Computed values

fluorinated monoclinic HfO2(001), with 7.6 bridging F per nm², O atom (bonded to C, and to Hf of the surface) of intact adsorbed CO2, coverage 0.95 per nm² | r²SCAN on r²SCAN+rVV10 geometries (remark: one of several forms of this termination; the surface is metastable, as it has a lower form) | atoms-in-molecules (AIM) charge on O in the ground state -1.17 e | Bader charge of O with the core hole (hole charge included) -0.65 e | adsorbate's uptake of Bader electrons in response to core ionisation (overstates the charge transfer) 0.13
clean hexagonal La2O3(0001), surface O atom (bonded to H and 3 La; donating an H bond to Br; 0.4 Å above the adsorbate-free surface's top heavy atom) beside reacted HBr (split into Br (on La) and H (on O)), θ = 0.83 nm⁻² | r²SCAN on r²SCAN+rVV10 geometries (remark: other products may be lower; a little less sure, as it converged slowly) | Bader charge of O with the core hole (hole charge included) -0.88 e